According to LDA, AgCu5Cl6 (P3m1) (uniaxial strain ∥ [11-20]: +1.5%) has a V/N of 19 Å³/atom.

At the rigid-ion Morse (force field) level, Sn2GeSiO8 (I-4) shows a V/N of 10 Å³/atom.

According to r²SCAN, ZrCrN2 (P-3m1) (remark: not the ground state) has a V/N of 11 Å³/atom.

At the MACE-MPA-0+D3(BJ) (machine-learned potential) level, SnGeSi2O8 (P3) (at 4 GPa) shows a V/N of 17 Å³/atom.